Calculated properties

With RPBE, we obtain for a single Co adatom on Co(0001) with Ti in a quarter of its top layer (remark: the added element's arrangement is assumed) a distance to the closest Co atom at the transition state for the easiest surface hop of 2.17 Å, a z_TS − z_top(clean) for the lowest-barrier hop of 1.56 Å, a Bader charge at the saddle point of the lowest-barrier hop of -0.14 e and an absolute Hirshfeld spin moment of the adatom at the saddle point of the easiest hop of 1.85 Bohr magnetons.